DFT results

a-SiO2 (4.1 OH/nm²), (cyclopentadienyl)tris(dimethylamido)hafnium adsorbed on a full inhibitor layer of HCOOH (bound by HCOOH + OH* → CHO2* + H2O; 4.1 per nm²), surface cell area 1.45 nm² by rev-vdW-DF2//r²SCAN+rVV10 (remark: not checked against measurements; one patch of a glass that a learned potential made; the slab has a lower form) => molecular E_ads, negative for exothermic adsorption -0.58 eV